Li₂CrI₄ [C2/m] / SevenNet-l3i5 (machine-learned potential) / K0: 15 GPa
NiAg₂Mn₂O₆ [R3̄] / DFT (PBEsol) (remark: not the ground state) / net magnetization: 0.73 μ_B/atom